Calculated properties

[HSE06] CaCu2Zn2B (P4/mmm): theoretical Eg = 0.00 eV